Simulation summary

Σ3 twist (110) grain boundary in Cu, second form by PET-MAD (a learned potential) → excess volume ΔV/A 0.154 Å